Simulation summary

* YCuGa6 (P4/mmm): r2SCAN C_abs/V of a small sphere in water (400–700 nm) 9.6 μm²/μm³, C_abs/V of a small sphere in water (700–1350 nm) 3.5 μm²/μm³
* Y3RhPt2ZnSn2 (Amm2): r2SCAN C_abs/V of a small sphere in water (400–700 nm) 13 μm²/μm³, C_abs/V of a small sphere in water (700–1350 nm) 7.4 μm²/μm³
* WNi9Ge2 (P4/mmm): r2SCAN C_abs/V of a small sphere in water (400–700 nm) 12 μm²/μm³, C_abs/V of a small sphere in water (700–1350 nm) 2.7 μm²/μm³
* YRuRhSi2 (I-4m2): r2SCAN C_abs/V of a small sphere in water (400–700 nm) 19 μm²/μm³, C_abs/V of a small sphere in water (700–1350 nm) 6.5 μm²/μm³
* AuSe (C2/c): r2SCAN C_abs/V of a small sphere in water (400–700 nm) 17 μm²/μm³, C_abs/V of a small sphere in water (700–1350 nm) 1.8 μm²/μm³
* Pt3Zn5 (Cmmm): r2SCAN C_abs/V of a small sphere in water (400–700 nm) 19 μm²/μm³, C_abs/V of a small sphere in water (700–1350 nm) 4.5 μm²/μm³
* CoNi2Pd (P4/mmm): r2SCAN C_abs/V of a small sphere in water (400–700 nm) 14 μm²/μm³, C_abs/V of a small sphere in water (700–1350 nm) 2.7 μm²/μm³
* Mg6NiRh5 (Immm): r2SCAN C_abs/V of a small sphere in water (400–700 nm) 24 μm²/μm³, C_abs/V of a small sphere in water (700–1350 nm) 6.4 μm²/μm³